Simulation summary

formula & symmetry & case & functional & computed band gap [eV] \\
\hline
Cu2HgSnSeS3 & Cm & - & HSE12 & 1.0 \\
Mo5S3Se7 & Cm & two-dimensional structure, number of layers: 2 & HSE06+D3(BJ) & 1.6 \\
Sc2Sb2Se3Te3 & Cm & - & rev-vdW-DF2 & 0.6 \\
NaTl2CrCl6 & P-3m1 & (11-20) facet, film 13.8 angstroms in thickness & HISS & 4.5 \\